{"compound": "clean Cu2O(111) with adsorbed Mo(CO)6", "system": "molecular adsorbate, areal density 0.81 nm⁻²", "method": "r2SCAN+rVV10", "remark": "partly dissociated, with a bond stretched by over 18%; a bond of the surface opens", "d_min(Mo_ads-Cu_surf) [Å]": 2.77, "d_min(O_ads-Cu_surf) [Å]": 2.02, "d_min(C_ads-Cu_surf) [Å]": 1.98, "d_min(C_ads-O_surf) [Å]": 1.32, "largest Δd(Mo-C) on adsorption [Å]": 0.378, "largest Δd(C-O) on adsorption [Å]": 0.124}